Computed values

Q: What does DD-RSH-CAM give for orthorhombic AlCdNO (space group Pmc2_1)?
A: The calculated band gap is 2.59 eV.